First-principles data

* cubic diamond (C), defect pair of a substitutional S atom and a substitutional S atom, charge -1, spin 1/2, about Cs symmetry, nucleus: C with 3 C at 1.50 to 1.52 Å and 1 S at 1.78 Å, 1.78 Å from the atom with the most spin, mean of 2 alike: PBEsol on HSE06 geometries isotropic ¹³C hyperfine coupling constant 19.5 MHz, b(¹³C) (where A∥ = a + 2b) 3.50 MHz, Voronoi spin population of the atom 0.037 electrons
* 4H-SiC (P63mc), B on Si's site next to Mg on Si's site, 4H polytype, charge 0, spin 3/2, on the quasi-cubic site of Si and the quasi-cubic site of Si, about C1 symmetry, nucleus: C with 3 Si at 1.85 to 1.87 Å and 1 Mg at 2.15 Å, 3.63 Å from the atom with the most spin: r²SCAN on HSE06 geometries (remark: the ground state is unsure; in a test radical the isotropic part was over 25% off the all-electron value) isotropic ¹³C hyperfine coupling constant 17.1 MHz, b(¹³C) (where A∥ = a + 2b) 11.1 MHz